Computed values

Q: What does optPBE-vdW give for MoSe₂ (C2/m)?
A: The V/N is 22.1 Å3/atom.

Task: estimate the SCAN+rVV10 result for Rh₄NiCu (P3m1).
Answer: N(E) within ~0.2 eV of EF 1.180 states/eV per atom, spin polarization around the Fermi energy -4.48 % and maximum local spin moment 1.012 Bohr magnetons